DFT results

With rev-vdW-DF2//r²SCAN+rVV10, we obtain for bis(2,4-dimethylpentadienyl)ruthenium adsorbed on methylated a-SiO₂ slab modeling SiOCH, bearing 2.8 Si-CH₃ groups and 1.4 OH groups per nm² (1.45 nm² cell) (remark: not checked against measurements; one patch of a glass that a learned potential made; the slab may have a lower form) an energy change on adsorption of the intact molecule (negative if bound) of -0.78 eV. Calculations on tetrakis(dimethylamido)hafnium adsorbed on a full inhibitor layer of HCOOH (bound by HCOOH → CHO2* + ½ H2; 7.4 per nm²) on bare W(110) (1.48 nm² cell) with rev-vdW-DF2//r²SCAN+rVV10 (remark: not checked against measurements) yield an energy change on adsorption of the intact molecule (negative if bound) of -0.99 eV.